Computed values

When a neutral S vacancy (site 3 of 3) in Mo2S3Te (P2/m) (24-atom cell, from the pure elements) is calculated with r2SCAN+D3(BJ), the defect formation energy is 3.34 eV.